First-principles data

HSE06 on r2SCAN geometries run on amorphous indium-zinc oxide (1:1 In:Zn), O atom (bonded to 2 In and 2 Zn; 2.85 Å from the defect) at an O vacancy holding one H (charge -1; as H on metal; the missing O was bonded to 3 In and 1 Zn; nearest metals In at 1.7 Å, In at 2.3 Å, In at 2.5 Å, In at 2.5 Å and Zn at 3.5 Å) (remark: such values missed their lab check; a learned potential made the glass; it may ionize in a larger cell; metals trap two of the electrons, and in HSE06 such forms are almost never as stable as charge +1) finished: ¹⁷O quadrupole coupling constant (C_Q) = -1.64 MHz
r2SCAN with semicore states run on amorphous Ga-Zn oxide (Ga:Zn = 1:1), O atom (bonded to 2 Ga and 1 Zn at 1.82 to 1.96 Å), defect-free, quenched sample 2 (remark: such values missed their lab check; a learned potential made the glass) finished: ¹⁷O quadrupole coupling constant (C_Q) = 5.02 MHz
r2SCAN run on amorphous In-Ga-Zn oxide (In:Ga:Zn = 2:1:3), O atom (bonded to 1 In and 3 Zn; 3.55 Å from the defect) at interstitial H (charge +1; as a hydroxyl; nearest metals Zn at 2.3 Å, Zn at 2.4 Å, Ga at 2.5 Å, In at 2.9 Å and In at 2.9 Å) (remark: such values missed their lab check; a learned potential made the glass) finished: ¹⁷O quadrupole coupling constant (C_Q) = 1.47 MHz, asymmetry parameter of the nuclear quadrupole interaction = 0.35
HSE06 on r2SCAN geometries run on amorphous InGaZnO4, O atom (bonded to 3 Ga; 3.82 Å from the defect) at an O vacancy (charge 0; the missing O was bonded to 2 In and 1 Zn; nearest metals In at 1.8 Å, In at 1.8 Å, Zn at 2.9 Å, Zn at 3.4 Å and Ga at 3.6 Å) (remark: such values missed their lab check; a learned potential made the glass) finished: ¹⁷O quadrupole coupling constant (C_Q) = 6.07 MHz
r2SCAN run on amorphous In-Ga-Zn-O (In:Ga:Zn = 2:2:1), O atom (bonded to 2 Ga and 1 Zn; 2.65 Å from the defect) at interstitial H (charge -1; as a hydroxyl; nearest metals Ga at 2.6 Å, In at 2.6 Å, Ga at 2.6 Å, In at 2.7 Å and Ga at 3.1 Å) (remark: such values missed their lab check; a learned potential made the glass; it may ionize in a larger cell; metals trap two of the electrons, and in HSE06 such forms are almost never as stable as charge +1) finished: ¹⁷O quadrupole coupling constant (C_Q) = 5.18 MHz, asymmetry parameter of the nuclear quadrupole interaction = 0.59
LAK on r2SCAN geometries run on non-crystalline Ga2O3, O atom (bonded to 3 Ga at 1.86 to 1.96 Å), pristine structure from quench run 4 (remark: such values missed their lab check; a learned potential made the glass) finished: ¹⁷O quadrupole coupling constant (C_Q) = 5.44 MHz
r2SCAN run on amorphous In-Ga-Zn-O (In:Ga:Zn = 3:1:2), O atom (bonded to 2 In and 2 Zn; 3.29 Å from the defect) at interstitial H (charge -1; as a hydroxyl; nearest metals Zn at 2.4 Å, Zn at 2.4 Å, Zn at 2.6 Å, In at 2.6 Å and In at 2.7 Å) (remark: such values missed their lab check; a learned potential made the glass; it may ionize in a larger cell; metals trap two of the electrons, and in HSE06 such forms are almost never as stable as charge +1) finished: ¹⁷O quadrupole coupling constant (C_Q) = 3.24 MHz, asymmetry parameter of the nuclear quadrupole interaction = 0.57
HSE06 on r2SCAN geometries run on amorphous In-Ga oxide (In:Ga = 2:1), O atom (bonded to 2 In and 1 Ga; 2.61 Å from the defect) at interstitial H (charge +1; as a hydroxyl; nearest metals Ga at 2.3 Å, Ga at 2.5 Å, In at 2.7 Å, In at 3.1 Å and In at 3.3 Å) (remark: such values missed their lab check; a learned potential made the glass; includes a lasting rearrangement of the glass) finished: ¹⁷O quadrupole coupling constant (C_Q) = 3.80 MHz
r2SCAN run on amorphous In-Ga-Zn-O (In:Ga:Zn = 2:1:2), O atom (bonded to 1 In and 3 Zn; 2.82 Å from the defect) at interstitial H (charge +1; as a hydroxyl; nearest metals In at 2.6 Å, In at 2.7 Å, Zn at 2.7 Å, Zn at 2.8 Å and Zn at 3.0 Å) (remark: such values missed their lab check; a learned potential made the glass) finished: ¹⁷O quadrupole coupling constant (C_Q) = -3.15 MHz, asymmetry parameter of the nuclear quadrupole interaction = 0.09
LAK on r2SCAN geometries run on amorphous In2O3, O atom (bonded to 4 In; 2.63 Å from the defect) at an O vacancy (charge +2; the missing O was bonded to 4 In; nearest metals In at 1.9 Å, In at 2.3 Å, In at 2.6 Å, In at 2.8 Å and In at 3.0 Å) (remark: such values missed their lab check; a learned potential made the glass) finished: ¹⁷O quadrupole coupling constant (C_Q) = 1.63 MHz
r2SCAN run on amorphous indium-gallium oxide (1:1 In:Ga), O atom (bonded to 3 Ga at 1.83 to 2.14 Å), pristine structure from quench run 4 (remark: such values missed their lab check; a learned potential made the glass) finished: ¹⁷O quadrupole coupling constant (C_Q) = 6.26 MHz, asymmetry parameter of the nuclear quadrupole interaction = 0.52
HSE06 on r2SCAN geometries run on amorphous In-Ga-Zn-O (In:Ga:Zn = 5:1:6), O atom (bonded to 4 Zn; 1.83 Å from the defect) at an O vacancy (charge +2; the missing O was bonded to 1 In and 3 Zn; nearest metals Zn at 1.8 Å, Zn at 2.4 Å, Zn at 2.5 Å, Zn at 2.9 Å and In at 3.2 Å) (remark: such values missed their lab check; a learned potential made the glass) finished: ¹⁷O quadrupole coupling constant (C_Q) = -3.95 MHz
LAK on r2SCAN geometries run on amorphous In-Ga-Zn-O (In:Ga:Zn = 4:2:3), O atom (bonded to 2 In and 2 Zn; 3.62 Å from the defect) at interstitial H (charge -1; as a hydroxyl; nearest metals Zn at 2.4 Å, Zn at 2.6 Å, Ga at 2.7 Å, In at 2.8 Å and In at 2.8 Å) (remark: such values missed their lab check; a learned potential made the glass; metals trap two of the electrons, and in HSE06 such forms are almost never as stable as charge +1) finished: ¹⁷O quadrupole coupling constant (C_Q) = -1.81 MHz
HSE06 on r2SCAN geometries run on amorphous In-Ga-Zn-O (In:Ga:Zn = 5:1:3), O atom (bonded to 3 In and 1 Zn at 2.12 to 2.20 Å), pristine structure from quench run 1 (remark: such values missed their lab check; a learned potential made the glass) finished: ¹⁷O quadrupole coupling constant (C_Q) = 3.03 MHz
HSE06 on r2SCAN geometries run on amorphous In-Ga-Zn-O (In:Ga:Zn = 1:3:2), O atom (bonded to 1 In, 1 Ga and 1 Zn; 3.56 Å from the defect) at interstitial H (charge +1; as a hydroxyl; nearest metals Zn at 2.2 Å, Zn at 2.4 Å, Ga at 2.4 Å, Zn at 2.5 Å and Zn at 2.5 Å) (remark: such values missed their lab check; a learned potential made the glass) finished: ¹⁷O quadrupole coupling constant (C_Q) = 5.33 MHz
LAK on r2SCAN geometries run on amorphous indium-gallium oxide (1:5 In:Ga), O atom (bonded to 1 In and 2 Ga at 1.86 to 2.10 Å), pristine structure from quench run 1 (remark: such values missed their lab check; a learned potential made the glass) finished: ¹⁷O quadrupole coupling constant (C_Q) = 6.18 MHz
r2SCAN run on amorphous indium-zinc oxide (1:5 In:Zn), O atom (bonded to 2 In and 2 Zn; 3.02 Å from the defect) at an O vacancy holding two H (charge 0; as two H on metals; the missing O was bonded to 3 In; nearest metals In at 2.0 Å, In at 2.3 Å, In at 2.8 Å, Zn at 3.5 Å and Zn at 3.6 Å) (remark: such values missed their lab check; a learned potential made the glass) finished: ¹⁷O quadrupole coupling constant (C_Q) = -2.99 MHz, asymmetry parameter of the nuclear quadrupole interaction = 0.45
r2SCAN run on amorphous In-Ga-Zn-O (In:Ga:Zn = 2:3:1), O atom (bonded to 2 In and 1 Ga; 3.59 Å from the defect) at an O vacancy holding two H (charge +2; as one H on metal and a hydroxyl; the missing O was bonded to 2 In, 1 Ga and 1 Zn; nearest metals Ga at 1.8 Å, In at 2.2 Å, Zn at 2.5 Å, In at 2.5 Å and In at 3.6 Å) (remark: such values missed their lab check; a learned potential made the glass) finished: ¹⁷O quadrupole coupling constant (C_Q) = 5.89 MHz, asymmetry parameter of the nuclear quadrupole interaction = 0.34
HSE06 on r2SCAN geometries run on amorphous In-Ga-Zn oxide (In:Ga:Zn = 1:1:4), O atom (bonded to 1 In, 1 Ga and 1 Zn; 3.21 Å from the defect) at an O vacancy (charge 0; the missing O was bonded to 2 Ga and 1 Zn; nearest metals Ga at 1.4 Å, Ga at 1.6 Å, Zn at 1.7 Å, Ga at 3.1 Å and Ga at 3.5 Å) (remark: such values missed their lab check; a learned potential made the glass) finished: ¹⁷O quadrupole coupling constant (C_Q) = 5.37 MHz
r2SCAN run on amorphous In-Ga-Zn-O (In:Ga:Zn = 2:1:1), O atom (bonded to 2 Ga and 1 Zn at 1.83 to 1.93 Å), pristine structure from quench run 6 (remark: such values missed their lab check; a learned potential made the glass) finished: ¹⁷O quadrupole coupling constant (C_Q) = 6.52 MHz, asymmetry parameter of the nuclear quadrupole interaction = 0.26
r2SCAN run on amorphous In-Ga-Zn-O (In:Ga:Zn = 1:2:1), O atom (bonded to 4 In at 2.07 to 2.35 Å), pristine structure from quench run 1 (remark: such values missed their lab check; a learned potential made the glass) finished: ¹⁷O quadrupole coupling constant (C_Q) = 3.00 MHz, asymmetry parameter of the nuclear quadrupole interaction = 0.51
LAK on r2SCAN geometries run on amorphous In-Ga-Zn-O (In:Ga:Zn = 1:3:6), O atom (bonded to 1 Ga and 3 Zn; 3.69 Å from the defect) at interstitial H (charge -1; as a hydroxyl; nearest metals Ga at 2.3 Å, Zn at 2.4 Å, Zn at 2.7 Å, Zn at 2.8 Å and In at 3.0 Å) (remark: such values missed their lab check; a learned potential made the glass; metals trap two of the electrons, and in HSE06 such forms are almost never as stable as charge +1) finished: ¹⁷O quadrupole coupling constant (C_Q) = -1.46 MHz
r2SCAN run on amorphous In-Ga-Zn-O (In:Ga:Zn = 1:1:2), O atom (bonded to 2 Ga and 2 Zn; 3.11 Å from the defect) at interstitial H (charge -1; as a hydroxyl; nearest metals Zn at 2.4 Å, Ga at 2.6 Å, Ga at 2.7 Å, Zn at 3.0 Å and Ga at 3.0 Å) (remark: such values missed their lab check; a learned potential made the glass; metals trap two of the electrons, and in HSE06 such forms are almost never as stable as charge +1) finished: ¹⁷O quadrupole coupling constant (C_Q) = 1.88 MHz, asymmetry parameter of the nuclear quadrupole interaction = 0.49
LAK on r2SCAN geometries run on amorphous In-Ga oxide (In:Ga = 1:2), O atom (bonded to 3 Ga; 2.92 Å from the defect) (the higher in coupling of 2 such) at an O vacancy holding two H (charge +2; as one H on metal and a hydroxyl; the missing O was bonded to 1 In and 2 Ga; nearest metals Ga at 1.8 Å, In at 2.1 Å, Ga at 2.2 Å, In at 3.3 Å and Ga at 3.6 Å) (remark: such values missed their lab check; a learned potential made the glass; the structure isn't a minimum in HSE06) finished: ¹⁷O quadrupole coupling constant (C_Q) = 6.13 MHz